Simulation summary

When H2O2/HCl oxidation of the Ge-H bond in the SiGe cluster model Ge(SiH3)3-H, in water (3 further explicit waters, etchant at 1 mol/L, its parts already together, one-step oxidation) is calculated with ωB97M-V/SMD//B3LYP-D4 (remark: this method missed its lab check), the electronic energy of the reactant complex relative to the separated reactants is -19.1 kJ/mol, the electronic energy of the transition state relative to the separated reactants (Ge-O forms, H-O forms, Ge-H breaks, O-O breaks and H transfer) is 81.9 kJ/mol and the electronic energy of the product complex relative to the separated reactants is -417.7 kJ/mol.
We ran CCSD(T)//ωB97X-D3(BJ) on the gas-phase proton-transfer reaction Al(CH3O)F2 + CH3OH → Al(CH3O)2F + HF and found that its reaction enthalpy at 298 K is 45.4 kJ/mol.
When one Cl atom captured by the Al monovacancy in trigonal Ni2Al3 in P-3m1 (the lowest of the inequivalent Al sites) is calculated with r2SCAN meta-GGA (remark: not checked against measurements; the lowest interstitial has a host atom off its site, which may take a high barrier to reach; in the undisturbed crystal it would dissolve less, bind to vacancies much more strongly and perhaps move faster; includes the vacancy's move to another kind of site), the log10 of the vacancies per host atom needed to trap half of the Cl (100 °C) is -34.8, the log10 of the vacancies per host atom needed to trap half of the Cl (400 °C) is -19.5 and the log10 of the vacancies per host atom needed to trap half of the Cl (800 °C) is -12.4.
When the 11 O atoms (those within 4 Å of the defect) at interstitial H (charge -1; as H on metal; nearest metals Ga at 1.6 Å, Ga at 2.1 Å, In at 2.9 Å, Ga at 3.0 Å and Ga at 3.0 Å) in amorphous indium-gallium oxide (1:5 In:Ga) is calculated with r2SCAN meta-GGA (remark: not checked against measurements; a learned potential made the glass; usually not the lowest form at this charge; without the cell's charged background, about 0.2 eV higher per unit of positive charge), the mean initial-state O 1s binding-energy shift (relative to the same atoms without the defect) is -0.09 eV.
We ran r2SCAN meta-GGA on platinum diffusion via vacancies in hexagonal Ti2AlC in P63/mmc (on Al's site, paired with a vacancy of Al) (remark: not checked against measurements; activation energies built on it missed their lab check) and found that its migration barrier (within the (001) plane) is 0.91 eV and its top of the highest hop in which the guest moves (above the lowest guest-vacancy pair) is 0.28 eV.
We ran HSE06 hybrid DFT on technetium substituting for silicon in β-Si3N4 in P63/m (net spin 2 μB at charge -3 and 3 μB at charge -4, in a metastable form at charge -3) (remark: one charge is never the lowest (negative U); a lower electronic state was found; an unsure charge correction; one vibration describes it poorly; such barriers missed their lab check, and real ones can be far lower) and found that its classical capture barrier from the configuration-coordinate curves (electron capture at charge -3) is 0.48 eV, its Marcus capture barrier (electron capture at charge -3) is 0.11 eV and its Marcus capture barrier (hole capture at charge -4) is 1.16 eV.
When diffusion of the W vacancy along the (211) twin boundary in C11b WSi2 is calculated with r2SCAN meta-GGA (remark: not checked against measurements; may depend on the cell's width), the segregation energy from the same defect in bulk WSi2 (negative if bound) is -0.48 eV.
When a C atom (bonded to 3 H and N; one of 4 alike) of intact adsorbed SiMe2(NMe2)2 on uncovered (100) face of Si0.5Ge0.5, reconstructed into asymmetric dimers with primitive (2×2) periodicity (coverage 0.82 per nm²) is calculated with HSE06 ΔSCF on r²SCAN+rVV10 geometries (remark: not checked against measurements; one random arrangement of the alloy; at best metastable, as a reacted form is lower), the core-level C 1s binding-energy shift (relative to C bonded to 3 H and N in gaseous SiMe2(NMe2)2) is 0.78 eV.